Computed values

(10-10)-oriented Cs2PbCl6 surface (P-3m1, #164), 6.3 Å thick film
functional: r²SCAN
γ_surf: 0.13 J/m^2

Y2Zn4GaAl3 (P-4m2, #115)
functional: r2SCAN+SOC
N(E) within ~0.4 eV of E_F: 0.226 states/eV per atom